Simulation summary

With LDA, we obtain for La4S2TeSeH4 [C2/m] (remark: doubtful: it includes the strain energy of another functional's geometry) an energy of mixing from La2STeH2 and La2SSeH2 in the P-3m1 structure of 11.21 meV/atom.